r2SCAN+rVV10 run on FeBi (P4/nmm) finished: net magnetic moment = 0.0 μB/atom
r2SCAN+rVV10 run on ScKTe2 (R-3m) finished: net magnetic moment = 0.0 μB/atom
r2SCAN run on InZn2AgS4 (I-42m) finished: volume = 22 Å³/atom
OFR2 run on CoFeP (P-62m) finished: net magnetic moment = 0.7 μB/atom
r2SCAN run on TiCa4As4 (C2/c) finished: density = 4.07 g/cm³, cohesive energy = 4.00 eV/atom
G0W0 with spin-orbit coupling run on IrSbTe (P213) finished: calculated band gap = 1.1 eV
r2SCAN run on Mn4CrC3 (Cmcm) finished: largest atomic moment = 2.74 μB, magnetisation = 1.59 T, size of the spin polarisation at Fermi level = 28 %, lead of parallel spins over the best other order = 5 meV per magnetic atom
HSE06 run on K8SrCdW4ReO20(AsO4) (P1) finished: calculated least direct gap = 4.22 eV, density = 4.03 g/cm³, energy above competing phases = 24 meV/atom
r2SCAN+rVV10 run on Pd2O5S (I41/a) finished: calculated band gap = 0.5 eV
r2SCAN+rVV10 run on LaMg3InAs4 (P63mc) finished: net magnetic moment = 0.0 μB/atom
r2SCAN run on Si6B7P7H36 (R3m) finished: volume = 16 Å³/atom
r2SCAN run on Zn3InAlN4 (Pc) finished: density = 5.99 g/cm³, energy above competing phases = 27 meV/atom, cohesive energy = 3.66 eV/atom, states at Fermi level = 0.00 per eV per atom
r2SCAN run on CrAg2Si (F-43m) finished: density = 7.66 g/cm³, energy above competing phases = 364 meV/atom, cohesive energy = 3.23 eV/atom, states at Fermi level = 0.33 per eV per atom
r2SCAN run on GaNi2MnMg2 (C2) finished: calculated band gap = 0.0 eV
r2SCAN+DMFT at 600 K with a fixed double counting, paramagnetic run on NiPtCu (I4mm), double counting: fixed, bands: r2scan, kelvin: 600 finished: paramagnet's gap by DMFT = 0.0 eV, paramagnet's largest lasting local moment along one axis by DMFT = 0.32 μB, largest instantaneous local moment along one axis by DMFT = 1.01 μB
r2SCAN run on Ta9Ba8O27 (P4/mmm), plane: (0 0 1), along: 1 0 0 finished: ideal shear strength of the (001) planes along a = 22.8 GPa, shear strain at the peak stress = 24 %